Computed values

- GaAuS₂ in I4̄2d, tetragonal: r2SCAN (remark: doubtful: two programs disagree under PBEsol) 589 nm refractive index 3.191, k at 589 nm 0.429, k at 193 nm 1.705
- PdPt3Ga8 in Pm-3m: PBEsol (remark: doubtful) 589 nm refractive index 1.168, 193 nm refractive index 1.422
- Bi₂MgO₆ in C2/m, monoclinic: r2SCAN (remark: doubtful: two programs disagree under PBEsol) 589 nm refractive index 2.516, k at 193 nm 0.605
- CuPdCo2O4 in P2/m: TM (remark: doubtful) 589 nm refractive index 2.961
- CuCo₄Mo in I422, tetragonal: PBEsol (remark: doubtful: two programs disagree under PBEsol) 589 nm refractive index 4.091, k at 589 nm 4.229, k at 193 nm 2.303
- YAsTe in Pnma: TASK 589 nm refractive index 3.780, 193 nm refractive index 1.624, k at 193 nm 2.285
- PtAlCu₁₀ in P6̄2m, hexagonal: r2SCAN (remark: doubtful) 589 nm refractive index 1.732
- HgPb₄SeTe₄ in I4/mmm, tetragonal: SCAN (remark: doubtful) 589 nm refractive index 4.776
- HgPb₃Te₄ in P4/mmm, tetragonal, P = 4 GPa: rMS-RPBEl (remark: doubtful) 589 nm refractive index 4.144, k at 589 nm 4.761
- Cd₃Mg in Pmmn, orthorhombic, in the MgAg₃ lattice: r2SCAN (remark: doubtful) 589 nm refractive index 3.863
- RhMo₃V₄ in P4/mmm, tetragonal: r2SCAN (remark: doubtful: two programs disagree under PBEsol) 589 nm refractive index 3.263, k at 589 nm 4.162, k at 193 nm 2.856
- ZnFeSr₂O₆ in Fm3̄m, cubic: r2SCAN (remark: doubtful: two programs disagree under PBEsol) 589 nm refractive index 3.258